{"formula": "Ag₂HfWS₆", "sg": "R3", "case": "neutral Li interstitial defect (Liᵢ), 30 atoms/cell", "xc": "PBE", "maximum host-atom displacement Δr_max [Å]": 0.296}
{"formula": "Sr₃Al₃Si₂TaO₁₄", "sg": "P321", "case": "neutral O self-interstitial (Oᵢ), 46 atoms/cell", "xc": "PBEsol", "maximum host-atom displacement Δr_max [Å]": 0.534}
{"formula": "rutile SnO2", "sg": "P42/mnm", "case": "neutral H interstitial, 24-atom cell", "xc": "PBEsol", "maximum host-atom displacement Δr_max [Å]": 0.378}
{"formula": "In₃P₂As", "sg": "P3m1", "case": "neutral In self-interstitial (Inᵢ), 24 atoms/cell", "xc": "PBE", "remark": "doubtful: the result may have an error that comes from the set-up or the analysis", "maximum host-atom displacement Δr_max [Å]": 2.964}
{"formula": "SnBiSbTe₄", "sg": "R3m", "case": "neutral Te self-interstitial (Teᵢ), 28 atoms/cell", "xc": "rev-vdW-DF2", "maximum host-atom displacement Δr_max [Å]": 1.571}
{"formula": "WRu₃O₈", "sg": "P2/m", "case": "neutral C interstitial defect (Cᵢ), 24 atoms/cell", "xc": "PBE", "maximum host-atom displacement Δr_max [Å]": 1.092}
{"formula": "Al2SiO5", "sg": "Pnnm", "case": "neutral O vacancy (site 1 of 4), 32-atom cell", "xc": "r2SCAN", "maximum host-atom displacement Δr_max [Å]": 0.259}
{"formula": "SnSi3CGe3", "sg": "R3m", "case": "neutral Cu interstitial, 32-atom cell", "xc": "PBE", "maximum host-atom displacement Δr_max [Å]": 2.103}
{"formula": "Sb₂AsNF", "sg": "C2/m", "case": "neutral F self-interstitial (Fᵢ), 30 atoms/cell", "xc": "PBE", "maximum host-atom displacement Δr_max [Å]": 0.930}
{"formula": "Nb₂AlC MAX phase", "sg": "P6₃/mmc", "case": "neutral H interstitial defect (Hᵢ), 32 atoms/cell", "xc": "PBE", "maximum host-atom displacement Δr_max [Å]": 0.076}
{"formula": "ZnSiN2", "sg": "P3m1", "case": "neutral N-on-Si antisite, 36-atom cell", "xc": "PBE", "maximum host-atom displacement Δr_max [Å]": 0.361}
{"formula": "monoclinic tungsten trioxide", "sg": "P2₁/c", "case": "neutral missing O atom (v_{O}) (site 2 of 6), 32 atoms/cell", "xc": "PBE", "maximum host-atom displacement Δr_max [Å]": 0.379}
{"formula": "ordered Ga₀.₅Al₀.₅P₀.₇₅Sb₀.₂₅", "sg": "R3m", "case": "neutral Al self-interstitial (Alᵢ), 32 atoms/cell", "xc": "LDA", "maximum host-atom displacement Δr_max [Å]": 2.522}
{"formula": "MoReS₃Te", "sg": "P3m1", "case": "neutral Re self-interstitial (Reᵢ), 24 atoms/cell", "xc": "PBE+D3(BJ)", "maximum host-atom displacement Δr_max [Å]": 1.646}
{"formula": "A15 trimolybdenum silicide", "case": "neutral O interstitial defect (Oᵢ), 32 atoms/cell", "xc": "PBEsol", "maximum host-atom displacement Δr_max [Å]": 0.444}
{"formula": "Si₂CGe", "sg": "R3m", "case": "neutral Ge-on-Si antisite defect (Ge_{Si}) (4-fold site), 28 atoms/cell", "xc": "LDA", "maximum host-atom displacement Δr_max [Å]": 0.076}
{"formula": "monoclinic ZrO2", "sg": "P21/c", "case": "neutral Zr interstitial, 24-atom cell", "xc": "PBE", "maximum host-atom displacement Δr_max [Å]": 0.527}
{"formula": "ordered Ga₀.₅Al₀.₅N", "sg": "P3m1", "case": "neutral Ga self-interstitial (Gaᵢ), 36 atoms/cell", "xc": "PBE", "maximum host-atom displacement Δr_max [Å]": 1.115}
{"formula": "La₂Ti₂SiO₉", "sg": "C2/m", "case": "neutral missing O atom (v_{O}) (site 1 of 7), 28 atoms/cell", "xc": "PBEsol", "maximum host-atom displacement Δr_max [Å]": 0.521}
{"formula": "ordered AlSb₀.₇₅P₀.₂₅", "sg": "P4̄3m", "case": "neutral Sb self-interstitial (Sbᵢ), 32 atoms/cell", "xc": "PBEsol", "maximum host-atom displacement Δr_max [Å]": 1.162}
{"formula": "LaYCl₆", "sg": "P6̄", "case": "neutral Li interstitial defect (Liᵢ), 24 atoms/cell", "xc": "PBEsol", "maximum host-atom displacement Δr_max [Å]": 0.150}
{"formula": "InGaO₃", "sg": "R3̄", "case": "neutral H interstitial defect (Hᵢ), 40 atoms/cell", "xc": "PBE", "maximum host-atom displacement Δr_max [Å]": 0.420}
{"formula": "ordered In₀.₅Al₀.₅N", "sg": "R3m", "case": "neutral In self-interstitial (Inᵢ), 28 atoms/cell", "xc": "PBE", "maximum host-atom displacement Δr_max [Å]": 1.560}
{"formula": "ordered TaW₀.₅Mo₀.₅P₂", "sg": "Amm2", "case": "neutral C interstitial defect (Cᵢ), 24 atoms/cell", "xc": "r2SCAN", "maximum host-atom displacement Δr_max [Å]": 0.143}